DFT results

Calculations on ZnPd2Hf [Fm-3m, no. 225] with r²SCAN yield a plasma frequency of 5.73 eV, a rms Fermi velocity of 6.36 ×10⁵ m/s and a resistivity times mean free path of 9.80 ×10⁻¹⁶ Ω m².
Calculations on Ba4SiTeI2 [P2/m, no. 10] with r2SCAN+rVV10 yield a plasma frequency of 0.20 eV, a rms Fermi velocity of 1.67 ×10⁵ m/s, a lowest plasma frequency of 0.10 eV and a highest plasma frequency of 0.27 eV.
With r²SCAN, we obtain for Pt12ZrSc3 [P4/mmm, no. 123] a plasma frequency of 3.85 eV, a rms Fermi velocity of 3.90 ×10⁵ m/s, a resistivity times mean free path of 15.2 ×10⁻¹⁶ Ω m², a lowest plasma frequency of 3.28 eV, a highest plasma frequency of 4.10 eV and a resistivity times mean free path along best axis of 13.4 ×10⁻¹⁶ Ω m².
With r²SCAN, we obtain for Pt5Zn2Sn [Pbam] a plasma frequency of 2.88 eV, a rms Fermi velocity of 5.45 ×10⁵ m/s, a resistivity times mean free path of 34.3 ×10⁻¹⁶ Ω m², a lowest plasma frequency of 2.68 eV, a highest plasma frequency of 3.17 eV and a resistivity times mean free path along best axis of 28.8 ×10⁻¹⁶ Ω m².
With r²SCAN, we obtain for Y4Mg3Ru2 [P2/m] a plasma frequency of 2.74 eV, a rms Fermi velocity of 3.31 ×10⁵ m/s, a resistivity times mean free path of 23.3 ×10⁻¹⁶ Ω m², a lowest plasma frequency of 2.43 eV, a highest plasma frequency of 3.00 eV and a resistivity times mean free path along best axis of 20.5 ×10⁻¹⁶ Ω m².
Calculations on La3NiBi [Pnma] with r2SCAN+rVV10 yield a plasma frequency of 1.03 eV, a rms Fermi velocity of 2.09 ×10⁵ m/s, a resistivity times mean free path of 104 ×10⁻¹⁶ Ω m², a lowest plasma frequency of 0.64 eV, a highest plasma frequency of 1.38 eV and a resistivity times mean free path along best axis of 62.9 ×10⁻¹⁶ Ω m².
With r²SCAN, we obtain for Y5Ru2Ga [I4/mcm] a plasma frequency of 2.38 eV, a rms Fermi velocity of 2.78 ×10⁵ m/s, a resistivity times mean free path of 25.7 ×10⁻¹⁶ Ω m², a lowest plasma frequency of 2.26 eV, a highest plasma frequency of 2.43 eV and a resistivity times mean free path along best axis of 25.2 ×10⁻¹⁶ Ω m².
With r²SCAN, we obtain for LaMgAu4In2 [R-3m] a plasma frequency of 5.26 eV, a rms Fermi velocity of 8.04 ×10⁵ m/s, a resistivity times mean free path of 15.0 ×10⁻¹⁶ Ω m², a lowest plasma frequency of 3.78 eV, a highest plasma frequency of 5.86 eV and a resistivity times mean free path along best axis of 12.6 ×10⁻¹⁶ Ω m².
With r²SCAN, we obtain for Ga9Zr2Mg [P4/mmm, no. 123] a plasma frequency of 5.90 eV, a rms Fermi velocity of 7.68 ×10⁵ m/s, a resistivity times mean free path of 11.9 ×10⁻¹⁶ Ω m², a lowest plasma frequency of 5.71 eV, a highest plasma frequency of 5.99 eV and a resistivity times mean free path along best axis of 11.4 ×10⁻¹⁶ Ω m².
Calculations on Al2Ga2Zn5 [Imma, no. 74] with r²SCAN yield a plasma frequency of 6.88 eV, a rms Fermi velocity of 9.60 ×10⁵ m/s, a resistivity times mean free path of 10.7 ×10⁻¹⁶ Ω m², a lowest plasma frequency of 6.51 eV, a highest plasma frequency of 7.56 eV and a resistivity times mean free path along best axis of 9.42 ×10⁻¹⁶ Ω m².
Calculations on Mg3Pt2Ga [Ibam] with r²SCAN yield a plasma frequency of 5.46 eV, a rms Fermi velocity of 7.30 ×10⁵ m/s, a resistivity times mean free path of 13.3 ×10⁻¹⁶ Ω m², a lowest plasma frequency of 4.95 eV, a highest plasma frequency of 5.83 eV and a resistivity times mean free path along best axis of 12.2 ×10⁻¹⁶ Ω m².
With r²SCAN, we obtain for ScHfPdCu [F-43m] a plasma frequency of 4.41 eV, a rms Fermi velocity of 4.36 ×10⁵ m/s and a resistivity times mean free path of 11.5 ×10⁻¹⁶ Ω m².
Calculations on Ti6VGa5 [P2/m] with r²SCAN yield a plasma frequency of 1.71 eV, a rms Fermi velocity of 1.86 ×10⁵ m/s, a resistivity times mean free path of 34.6 ×10⁻¹⁶ Ω m², a lowest plasma frequency of 1.19 eV, a highest plasma frequency of 2.06 eV and a resistivity times mean free path along best axis of 25.0 ×10⁻¹⁶ Ω m².
With r²SCAN, we obtain for ordered Hf0.5Ti0.5Mo7 [Cmmm, no. 65] a plasma frequency of 6.24 eV, a rms Fermi velocity of 7.09 ×10⁵ m/s, a resistivity times mean free path of 9.76 ×10⁻¹⁶ Ω m², a lowest plasma frequency of 5.95 eV, a highest plasma frequency of 6.48 eV and a resistivity times mean free path along best axis of 9.18 ×10⁻¹⁶ Ω m².
Calculations on BaIr2Ga9 [P6/mmm] with r²SCAN yield a plasma frequency of 3.17 eV, a rms Fermi velocity of 7.13 ×10⁵ m/s, a resistivity times mean free path of 35.6 ×10⁻¹⁶ Ω m², a lowest plasma frequency of 2.99 eV, a highest plasma frequency of 3.52 eV and a resistivity times mean free path along best axis of 30.3 ×10⁻¹⁶ Ω m².
With r²SCAN, we obtain for Pd9Ta2Zr [I4/mmm, no. 139] a plasma frequency of 4.23 eV, a rms Fermi velocity of 5.83 ×10⁵ m/s, a resistivity times mean free path of 17.0 ×10⁻¹⁶ Ω m², a lowest plasma frequency of 3.02 eV, a highest plasma frequency of 4.72 eV and a resistivity times mean free path along best axis of 13.4 ×10⁻¹⁶ Ω m².
With r²SCAN, we obtain for Li2CuSn2 [I41/amd] a plasma frequency of 5.06 eV, a rms Fermi velocity of 8.48 ×10⁵ m/s, a resistivity times mean free path of 17.1 ×10⁻¹⁶ Ω m², a lowest plasma frequency of 4.65 eV, a highest plasma frequency of 5.25 eV and a resistivity times mean free path along best axis of 15.9 ×10⁻¹⁶ Ω m².
Calculations on Zn2Au9MgCa2 [C222, no. 21] with r²SCAN yield a plasma frequency of 4.92 eV, a rms Fermi velocity of 8.64 ×10⁵ m/s, a resistivity times mean free path of 18.6 ×10⁻¹⁶ Ω m², a lowest plasma frequency of 4.80 eV, a highest plasma frequency of 5.10 eV and a resistivity times mean free path along best axis of 17.4 ×10⁻¹⁶ Ω m².
Calculations on GaBa2F8 [P-1, no. 2] with r²SCAN yield a plasma frequency of 0.70 eV, a rms Fermi velocity of 0.66 ×10⁵ m/s, a resistivity times mean free path of 73.5 ×10⁻¹⁶ Ω m², a lowest plasma frequency of 0.31 eV, a highest plasma frequency of 1.08 eV and a resistivity times mean free path along best axis of 33.8 ×10⁻¹⁶ Ω m².
With r²SCAN, we obtain for Al3AuY3Ge2 [P-62m, no. 189] a plasma frequency of 3.32 eV, a rms Fermi velocity of 4.34 ×10⁵ m/s, a resistivity times mean free path of 20.5 ×10⁻¹⁶ Ω m², a lowest plasma frequency of 2.47 eV, a highest plasma frequency of 3.68 eV and a resistivity times mean free path along best axis of 17.3 ×10⁻¹⁶ Ω m².
Calculations on In3Y7C2 [Cmmm, no. 65] with r²SCAN yield a plasma frequency of 1.55 eV, a rms Fermi velocity of 1.92 ×10⁵ m/s, a resistivity times mean free path of 43.8 ×10⁻¹⁶ Ω m², a lowest plasma frequency of 1.42 eV, a highest plasma frequency of 1.69 eV and a resistivity times mean free path along best axis of 39.2 ×10⁻¹⁶ Ω m².
With r²SCAN, we obtain for TaCoGa5 [P4/mmm] a plasma frequency of 4.82 eV, a rms Fermi velocity of 6.04 ×10⁵ m/s, a resistivity times mean free path of 14.1 ×10⁻¹⁶ Ω m², a lowest plasma frequency of 3.13 eV, a highest plasma frequency of 5.47 eV and a resistivity times mean free path along best axis of 11.2 ×10⁻¹⁶ Ω m².
Calculations on C1b AuMnSb with r²SCAN yield a plasma frequency of 6.16 eV, a rms Fermi velocity of 9.63 ×10⁵ m/s, a resistivity times mean free path of 13.3 ×10⁻¹⁶ Ω m² and a spin polarisation of current of 45 %.
With r²SCAN, we obtain for Ca2ScPt4Ge3 [P-4m2] a plasma frequency of 3.17 eV, a rms Fermi velocity of 3.68 ×10⁵ m/s, a resistivity times mean free path of 19.0 ×10⁻¹⁶ Ω m², a lowest plasma frequency of 2.92 eV, a highest plasma frequency of 3.29 eV and a resistivity times mean free path along best axis of 17.1 ×10⁻¹⁶ Ω m².